We ran BEEF-vdW on the (100) surface plane of orthorhombic CaPd₂Sn intermetallic in #33 (11.2 Å film) and found that its workfunction is 3.6 eV.
When a two-dimensional crystal of SbSe₂ is calculated with TASK, the workfunction is 5.3 eV.
When the (110) surface plane of tetragonal Ta₃Pt₄ intermetallic in #139 (11.9 Å film) is calculated with DFT (r2SCAN), the workfunction is 4.9 eV.
When the (112̄0) surface plane of trigonal RuNi intermetallic in #156 (5.3 Å film) is calculated with HISS (remark: doubtful), the workfunction is 4.2 eV.
When the (110) tetragonal gold zinc germanide Au₅Zn₄Ge surface in #123 (6.8 Å film) is calculated with optPBE-vdW, the workfunction is 4.8 eV.
When the (100) surface of RbMnSe2 in I-4m2 (7.9 Å film) is calculated with hybrid DFT (HSE06), the workfunction is 4.7 eV.
When a (001) film of FeNi2 (about 9 Å thick, with Pt for the outermost Fe) is calculated with hybrid DFT (HSE06) (remark: doubtful), the workfunction is 4.7 eV.
We ran DFT-PBEsol on the (101) surface of delta′-Ti2N in I41/amd (14.9 Å film) and found that its workfunction is 2.9 eV.
We ran hybrid DFT (HSE06) on the (110) surface plane of tetragonal Ir₄PtAl₅ intermetallic in #123 (4.1 Å film) and found that its workfunction is 5.0 eV.
When a (001) slab of BaIr₄In₆ intermetallic (about 10 Å thick (on the ordered crystal's own axes), with Mg for the outermost In) is calculated with optB88-vdW, the workfunction is 3.4 eV.
When the (100) surface of Ba2Cu4Zn5 in C2/m (5.1 Å film) is calculated with DFT-PBEsol, the workfunction is 2.3 eV.
We ran DFT-PBEsol on the (100) surface plane of monoclinic Y₂Ni₂Cu₃ intermetallic in #12 (4.4 Å film) and found that its workfunction is 3.1 eV.